DFT results

Q: What does phonons alone in r²SCAN, at 300 K give for CuSr in P63/mmc?
A: The electron MFP at 300 K (r²SCAN, incl. SOC correction if any) is 18.2 nm and the intrinsic (phonon-limited) resistivity ρ_e-ph at T = 300 K (r²SCAN plus SOC correction, if any) is 11.90 μΩ-cm.